{"formula": "Cd4HgSSeTe3", "sg": "Cm", "xc": "PBEsol", "speed of sound (shear waves, polycrystal) [km s⁻¹]": 1.553, "Debye temperature ΘD from the average sound velocity [K]": 165.8}
{"formula": "As4 Cd4 Cs1 K2 Rb1", "sg": "C2/m, no. 12", "xc": "r²SCAN", "speed of sound (shear waves, polycrystal) [km s⁻¹]": 2.035, "Debye temperature ΘD from the average sound velocity [K]": 211.9}
{"formula": "Cd1 Hg1 O3 Zn1", "sg": "P1, no. 1", "xc": "MACE-MPA-0+D3(BJ) (machine-learned potential)", "speed of sound (shear waves, polycrystal) [km s⁻¹]": 1.496, "Debye temperature ΘD from the average sound velocity [K]": 203.4}
{"formula": "CsInTe2", "sg": "C2", "xc": "PBEsol", "speed of sound (shear waves, polycrystal) [km s⁻¹]": 0.954, "Debye temperature ΘD from the average sound velocity [K]": 86.74}